DFT results

[RPBE on r2SCAN geometries] dinickel silicide (Ni2Si) (Pnma), Fe_{Ni}, the lowest of the inequivalent sites: local magnetic moment on Fe = 1.61 Bohr magnetons
[r2SCAN+rVV10] CF2 adsorbed on fluorinated monoclinic ZrO2(001), with 7.5 bridging F per nm², coverage 0.93 per nm², intact: shortest bond from adsorbate F to surface Zr = 2.36 Å, shortest bond from adsorbate C to surface Zr = 2.24 Å, shortest bond from adsorbate C to surface O = 1.38 Å, largest change in C-F bond length on adsorption = 0.182 Å
[PBEsol + Kubo-Greenwood] NiAl (Pm-3m), randomly placed V atoms on Al sites, 2.8 per 100 lattice sites, or 6% of the Al sites, begun with parallel moments, atoms at rest, averaged over directions: single-spin-channel residual resistivity ρ0 (spin parallel to the initial magnetisation) = 81 μΩ-cm, single-spin-channel residual resistivity ρ0 (spin antiparallel to the initial magnetisation) = 72 μΩ-cm
[r2SCAN+rVV10] B2H6 adsorbed at the hydroxylated (111) facet of bixbyite-structured In2O3 bearing 3.4 bridging OH groups per nm², coverage 0.56 per nm², intact (remark: at best metastable, as a reacted form is lower in r2SCAN+rVV10): adsorption-induced deformation energy of the surface = 0.02 eV, deformation energy of the adsorbate = 0.01 eV, interaction energy of the strained adsorbate and surface in the distortion/interaction analysis = -0.52 eV, E_ads,nl (nonlocal dispersion part of the adsorption energy) = -0.23 eV